{"compound": "the reaction Rh(cyclo[CH2CH2CHCHCH2CHCHCH])(EtCp)* → Rh(EtCp)* + cyclo[CH2CH2CHCHCH2CHCHCH]* on Rh(100)", "method": "harmonic transition-state theory on optB88-vdW//rev-vdW-DF2", "remark": "the same calculation in rev-vdW-DF2 missed its lab check on barriers; a bond is so stretched that an adsorbate may be little more than its pieces; close to its periodic image, so may depend on the cell's size; the barrier may be far too high, as the path may not begin at the reactant's lowest pose; the path may not begin at the reactant's pose; DFT didn't follow the whole path; the saddle is mainly another motion than the bond's breaking", "log10 of the forward rate constant in s⁻¹ (200 °C)": 5.5, "log10 of the forward rate constant in s⁻¹ (300 °C)": 6.6, "log10 of the forward rate constant in s⁻¹ (400 °C)": 7.4}
{"compound": "amorphous Ga2O3", "system": "Ga atom (bonded to 5 O; 3.87 Å from the defect) at interstitial H (charge -1; as a hydroxyl; nearest metals Ga at 2.4 Å, Ga at 2.5 Å, Ga at 2.7 Å, Ga at 2.9 Å and Ga at 3.2 Å)", "method": "LAK on r2SCAN geometries", "remark": "such values missed their lab check; a learned potential made the glass; metals trap two of the electrons; includes a lasting rearrangement of the glass", "quadrupole coupling C_Q of ⁷¹Ga [MHz]": 16.3}
{"compound": "NbN", "space_group": "Fm-3m, No. 225", "system": "stretched along [111] with all other stress components relaxed to a constant 8 GPa hydrostatic pressure, stress and strain in excess of their hydrostatic values", "method": "r2SCAN meta-GGA", "remark": "in r2SCAN the structure is unstable, or nearly so, even before it's strained", "strain enthalpy (at 1% tensile strain) [meV/atom]": 0.6, "strain enthalpy (at 2.5% tensile strain) [meV/atom]": 3.8, "strain enthalpy (at 5% tensile strain) [meV/atom]": 16.0, "strain enthalpy (at 7.5% tensile strain) [meV/atom]": 36.1, "strain enthalpy (at 10% tensile strain) [meV/atom]": 62.3, "strain enthalpy (at 10.6% tensile strain) [meV/atom]": 69.6}
{"compound": "near-interface V_O–F complex for SiO2 on polar-face 4H-SiC", "system": "depth 0.7 Å in a-SiO2 from interface 2, on C-face 4H-SiC (000-1)", "method": "r2SCAN meta-GGA", "remark": "one site in one model; one charge is only metastable; its depth differs with its charge; the same calculation in HSE06 missed its lab check", "transition level above valence band of 4H-SiC (+1/0) [eV]": -0.48}
{"compound": "amorphous SiO2 slab bearing 4.1 OH per square nanometer of surface", "system": "band of the Si-O stretch of OH bonded to Si (mixed with the motion of the slab's own bonds; one mode per cell) at the reacting site after the step O-H* + (O)2Hf(C5H5)(NMe2)* → (O)3Hf(C5H5)* + HNMe2 (earlier: HfCp(NMe2)3 binds at O-H and loses NMe2 as HNMe2, then the grafted group loses NMe2 as HNMe2 to another O-H), cell area 1.5 nm²", "method": "rev-vdW-DF2", "remark": "such values missed their lab check in r2SCAN+rVV10; one small patch, and a learned potential made the glass; the product may have lower forms", "harmonic wavenumber [cm-1]": 953}
{"compound": "Sb_i in a-SiBCN:H (8% H)", "system": "charge state 0, averaged over the lowest-energy site in each cell", "method": "PBEsol on r2SCAN geometries", "remark": "not checked against measurements; the glass is a bond-switching model; the guest binds to a flaw of the glass in some cells; the glass settled further in some cells; an electronic state is unsure", "solution energy (against bulk Sb) [eV]": 1.51, "solution energy (against a free Sb atom) [eV]": -1.59}
{"compound": "amorphous HfOF2", "system": "reaction Hf(CO)* + 4 F* → Hf vacancy + HfF4(CO)(g) at a top Hf atom (originally bonded to 6 F), 1.39 nm² surface cell", "method": "HSE06-D3(BJ)//r2SCAN+rVV10", "remark": "not checked against measurements; a state may be metastable; one site of one small amorphous model", "desorption energy of the etch product [eV]": 2.57}
{"compound": "interstitial Co in amorphous MgAl2O4", "system": "charge state +1, averaged over cells", "method": "r2SCAN+rVV10 on r2SCAN geometries", "remark": "not checked against measurements; a learned potential made the glass", "barrier to migrate 10 Å from its lowest site [eV]": 1.83}
{"compound": "non-crystalline In-Zn oxide of metal composition In:Zn = 1:5", "system": "O atom (bonded to 4 Zn; 3.44 Å from the defect) at interstitial H (charge +1; as a hydroxyl; nearest metals Zn at 2.2 Å, Zn at 2.4 Å, Zn at 2.4 Å, Zn at 2.7 Å and In at 2.7 Å)", "method": "r2SCAN meta-GGA", "remark": "not checked against measurements; a learned potential made the glass; includes a lasting rearrangement of the glass; without the cell's charged background, about 0.2 eV higher per unit of positive charge; with the core hole its sign may differ", "initial-state O 1s binding-energy shift (relative to its element's mean in the defect-free film) [eV]": 0.31, "initial-state O 1s binding-energy shift (relative to the same atom without the defect) [eV]": 0.23}
{"compound": "amorphous 3:2:1 indium-gallium-zinc oxide", "system": "In atom (bonded to 5 O; 3.55 Å from the defect) at an O vacancy (charge +2; the missing O was bonded to 1 In and 2 Ga; nearest metals Ga at 1.7 Å, In at 2.3 Å, Ga at 2.9 Å, Ga at 3.0 Å and In at 3.5 Å)", "method": "r2SCAN meta-GGA", "remark": "not checked against measurements; a learned potential made the glass; without the cell's charged background, about 0.2 eV higher per unit of positive charge; with the core hole its sign may differ", "initial-state In 1s binding-energy shift (relative to its element's mean in the defect-free film) [eV]": 0.28, "initial-state In 1s binding-energy shift (relative to the same atom without the defect) [eV]": 0.04}
{"compound": "a-ZnSnO3", "system": "reaction Zn-O + H2O → Zn-OH + H-O of one molecule with one Zn-O bond, at one 2.06 Å bond picked as typical, with the attacked Zn bonded to 4 O, and the leaving O to 3 Zn and 1 Sn at angles of 86°, 109° and 118° to the bond, with the molecule beside it, before it reacts", "method": "r2SCAN+rVV10", "remark": "a learned potential made the glass; other bonds change too", "Bader charge of the attacked Zn [e]": 1.30, "Bader charge of the leaving O [e]": -1.29, "Bader charge of the molecule's O [e]": -1.35, "Bader charge of the transferred H [e]": 0.65}
{"compound": "aqueous Si-O bond cleavage of SiF3-OAl(OH)3⁻ (Al silicate cluster model) by OH⁻", "system": "3 additional explicit water molecules, 1 M etchant, associative mechanism", "method": "r2SCAN-D4/SMD//B3LYP-D4", "remark": "this method missed its lab check; the change with temperature is unreliable; continuum solvation is poor at so high a charge; the metal has fewer neighbors than in many solids, so may react far more easily than its film; the metal may hold too few waters; forms with a further bridge, which can be much lower, were left out", "log10 of the Eyring rate per bond in s⁻¹ (80 °C, 1 mol/L of etchant)": 2.9}